[r2SCAN+rVV10] Cu2ScSb2O4Se2 (space group I4/mmm): density of electronic states at εF = 0.17 per eV per atom
[r2SCAN meta-GGA] AlGa2LaPd4 (space group R-3m, rhombohedral): density of electronic states at εF = 0.50 per eV per atom
[r2SCAN meta-GGA] AgY2Zr (space group P4/mmm, tetragonal): density of electronic states at εF = 0.79 per eV per atom
[r2SCAN meta-GGA] Ir2TaZr (space group Pmma, orthorhombic): density of electronic states at εF = 0.61 per eV per atom